Calculated properties

At the r2SCAN meta-GGA level, rhombohedral ordered Si0.5Ge2.5N4 (R-3m) shows an electron effective mass of 0.39 m_e.

According to GFN1-xTB (tight binding), monoclinic AlB3N4 (Pm) ([100] axis strained uniaxially by +1%) has an electron effective mass of 0.60 m_e.

At the rev-vdW-DF2 level, GeBiSbTe4 (R3m) (-1.5% biaxial strain in the (0001) plane) (remark: doubtful: the gap is so narrow that the bands may be inverted) shows an electron effective mass of 0.12 m_e.

According to DFT-LDA, orthorhombic Si2GeO6 (C222) ((001) biaxial strain, ε = +1%) has an electron effective mass of 0.54 m_e.

According to optB86b-vdW, rhombohedral LuAP (R32) (using the ScAlO3 cell parameters) has an electron effective mass of 0.48 m_e.

According to DFT-LDA, orthorhombic Sr2LaNbO6 (Pmm2) ((001) biaxial strain, ε = +3%) has an electron effective mass of 0.54 m_e.

According to DFT (PBE), SiO2 (Cc) has an electron effective mass of 0.56 m_e. When SiO2 (amorphous) is measured, the electron mass is 0.5 m_e (film, tunnelling effective mass, thermally grown thin oxide, Fowler-Nordheim tunnelling).

At the DFT (PBEsol) level, InGa4AlP6 (Cm) (+0.5% biaxial strain in the (100) plane) (remark: doubtful) shows an electron effective mass of 0.23 m_e.

At the DFT (PBEsol) level, Li4Cl3Br (C2/m) shows an electron effective mass of 0.44 m_e.

According to revPBE, rhombohedral ordered Ge1.5Si1.5N4 (R3) has an electron effective mass of 0.39 m_e.

At the r2SCAN+D3(BJ)-ATM level, orthorhombic LiSiNO (Pca21) (-3.6% axial strain along [010] at fixed cross-section) shows an electron effective mass of 0.50 m_e.

According to DFT (PBEsol), rhombohedral ordered Ge0.125Si0.875 (R3m) has an electron effective mass of 0.26 m_e.

At the DFT (PBEsol) level, rhombohedral ordered Zn1.5Cd0.5Sn0.5Si0.5O4 (R3m) shows an electron effective mass of 0.23 m_e.

At the DFT (PBE) level, α-NaS (P-62m) (+2.4% biaxial strain in the (0001) plane) shows an electron effective mass of 0.38 m_e.

According to DFT (PBEsol), 3C-SiC (F-43m) (+1% uniaxial strain along [110]) has an electron effective mass of 0.29 m_e. When unstrained SiC (zincblende, F-43m) is measured, the electron mass is 0.31 m_e.

According to DFT (PBE), rhombohedral ordered Cs0.5Na0.5O4I (R-3m) has an electron effective mass of 0.62 m_e.

At the PBE+D3 level, AlB5N4P2 (Amm2) (at 4.5 GPa) shows an electron effective mass of 0.20 m_e.

At the SCAN level, GaBN2 (P3m1) shows an electron effective mass of 0.35 m_e.

According to vdW-DF-C09, orthorhombic Pb3ZrTi2O9 (Pmm2) ((010) biaxial strain, ε = +2%) (remark: doubtful) has an electron effective mass of 0.91 m_e.

At the GFN1-xTB (tight binding) level, HfZrTi2S8 (Pm) (-3.6% biaxial strain in the (001) plane) (remark: doubtful: it relaxed to a cell whose proportions differ from the given one's by over 8%) shows an electron effective mass of 5.33 m_e.

According to PBEsol+D3(BJ), trigonal ordered Ga0.625Al0.375Se (P3m1) ((0001) biaxial strain, ε = +1%) (remark: doubtful) has an electron effective mass of 0.50 m_e.

At the SCAN level, RbPbI2Br (Pmmm) (at 2 GPa) (remark: doubtful) shows an electron effective mass of 0.22 m_e.

According to DFT (PBE), rhombohedral ordered AlP0.5As0.5 (R3m) has an electron effective mass of 0.35 m_e.

At the DFT-LDA level, monoclinic ordered Ge0.375Si0.625 (Cm) (remark: doubtful: the gap is so narrow that the bands may be inverted) shows an electron effective mass of 0.28 m_e.

At the DFT (PBEsol) level, PbGeSi2O8 (P3m1) shows an electron effective mass of 0.58 m_e.

According to DFT (PBE), LaTaO4 (Cmc21) (+1.5% biaxial strain in the (001) plane, other dimensions held) has an electron effective mass of 1.28 m_e.

At the revPBE level, cubic ordered Sn0.5Si0.5O2 (F-43m) shows an electron effective mass of 0.50 m_e.

According to LDA+U, BiFeO3 (P4mm) (+1.6% biaxial strain in the (001) plane) has an electron effective mass of 0.32 m_e.

At the LAK level, Cs6OCl4 (R-3c) (on the lattice of Cs6OBr4) shows an electron effective mass of 0.45 m_e.

At the DFT (PBE) level, rhombohedral ordered Na0.5Li0.5TaS3 (R3) (remark: doubtful) shows an electron effective mass of 0.49 m_e.

According to DFT (PBEsol), monoclinic Rb4Pd3Ni3S8 (C2) ((001) biaxial strain, ε = -1%) (remark: doubtful) has an electron effective mass of 1.00 m_e.

According to DFT (PBE), marcasite-type ruthenium diarsenide has an electron effective mass of 0.80 m_e.